First-principles data

Task: estimate the DFT-r2SCAN result for Ta26CuC27 (space group Fm-3m) (no spin).
Answer: ρ 14.11 g/cm3, cohesive energy 8.33 eV per atom and total DOS at the Fermi energy 0.232 per eV per atom

Task: estimate the r2SCAN+rVV10 result for Mn4SnBi3 (space group P6_3/mmc).
Answer: ρ 8.72 g/cm3, energy above the convex hull of competing phases 22 meV/atom, cohesive energy 3.16 eV per atom and total DOS at the Fermi energy 0.32 per eV per atom

Q: What does r2SCAN0 give for Ba35MgO36 (space group P3m1)?
A: The ρ is 6.17 g/cm3.

Q: What does DFT-r2SCAN give for ZrCoBi (space group F-43m)?
A: The ρ is 10.10 g/cm3, the energy above the convex hull of competing phases is -89 meV/atom and the cohesive energy is 4.63 eV per atom.

Q: What does r2SCAN+rVV10 give for SrZnAsF (space group R-3m)?
A: The ρ is 5.17 g/cm3, the energy above the convex hull of competing phases is 51 meV/atom and the cohesive energy is 3.97 eV per atom.

Task: estimate the r2SCAN+U result for MgFe2O3 (space group C2/c).
Answer: ρ 5.11 g/cm3 and energy above the convex hull of competing phases 18 meV/atom

Task: estimate the r2SCAN+U+rVV10 result for NiMo3F20 (space group P-1).
Answer: ρ 3.84 g/cm3 and energy above the convex hull of competing phases 57 meV/atom

Task: estimate the DFT-PBEsol result for Ti2TcAl (space group Pmma).
Answer: ρ 6.08 g/cm3, energy above the convex hull of competing phases 9 meV/atom and total DOS at the Fermi energy 0.35 per eV per atom

Q: What does r2SCAN+rVV10 give for SnIrTe (space group P2_1/c)?
A: The ρ is 10.79 g/cm3, the energy above the convex hull of competing phases is -8 meV/atom and the cohesive energy is 4.93 eV per atom.

Q: What does DFT-r2SCAN give for Fe2GaSb (space group P-6m2)?
A: The ρ is 7.28 g/cm3, the energy above the convex hull of competing phases is 279 meV/atom, the cohesive energy is 3.52 eV per atom and the total DOS at the Fermi energy is 0.63 per eV per atom.

Task: estimate the DFT-r2SCAN result for CaSc22TcSe24S24 (space group P1).
Answer: ρ 4.04 g/cm3 and energy above the convex hull of competing phases 97 meV/atom

Q: What does r2SCAN+U give for Ni7MnO8 (space group Fm-3m)?
A: The ρ is 6.59 g/cm3 and the energy above the convex hull of competing phases is 11 meV/atom.

Q: What does r2SCAN+rVV10 give for Ta16W16O87Te (space group R3m)?
A: The ρ is 6.51 g/cm3, the energy above the convex hull of competing phases is 75 meV/atom and the cohesive energy is 6.89 eV per atom.

Q: What does r2SCAN+rVV10 give for Ta6C2NCl6 (space group P-31m)?
A: The ρ is 8.77 g/cm3, the cohesive energy is 6.34 eV per atom and the total DOS at the Fermi energy is 0.398 per eV per atom.

Q: What does r2SCAN+D4 give for ThZr3S8 (space group P-3m1)?
A: The ρ is 4.23 g/cm3 and the energy above the convex hull of competing phases is 84 meV/atom.

Task: estimate the r2SCAN+rVV10 result for Ge4SbTe3 (space group R-3m).
Answer: ρ 5.97 g/cm3, cohesive energy 3.30 eV per atom and total DOS at the Fermi energy 0.238 per eV per atom

Task: estimate the r2SCAN+rVV10 result for AlBO3 (space group C2/c).
Answer: ρ 3.83 g/cm3, energy above the convex hull of competing phases 51 meV/atom and cohesive energy 6.66 eV per atom

Task: estimate the r2SCAN+rVV10 result for MgGeTeO6 (space group P-31c).
Answer: ρ 5.53 g/cm3, energy above the convex hull of competing phases 2 meV/atom and cohesive energy 4.69 eV per atom

Task: estimate the DFT-r2SCAN result for Tb2MgNi9Zn3B3 (space group R-3m).
Answer: ρ 8.16 g/cm3, energy above the convex hull of competing phases -48 meV/atom and total DOS at the Fermi energy 0.33 per eV per atom

Q: What does r2SCAN+U+rVV10 give for W3Re2O16 (space group C2)?
A: The ρ is 6.58 g/cm3 and the energy above the convex hull of competing phases is 35 meV/atom.

Task: estimate the r2SCAN+U+rVV10 result for Cu2Si2O5 (space group Aea2).
Answer: ρ 3.61 g/cm3 and energy above the convex hull of competing phases 89 meV/atom

Q: What does r2SCAN+rVV10 give for wurtzite-derived Zn2SbN3?
A: The ρ is 6.38 g/cm3, the energy above the convex hull of competing phases is 52 meV/atom and the cohesive energy is 3.43 eV per atom.

Task: estimate the DFT-r2SCAN result for IrAl3 (space group P6_3/mmc).
Answer: ρ 7.43 g/cm3, energy above the convex hull of competing phases -16 meV/atom, cohesive energy 5.22 eV per atom and total DOS at the Fermi energy 0.22 per eV per atom

Task: estimate the r2SCAN+rVV10 result for AgCdBeBS4 (space group I-4).
Answer: ρ 4.41 g/cm3 and cohesive energy 4.03 eV per atom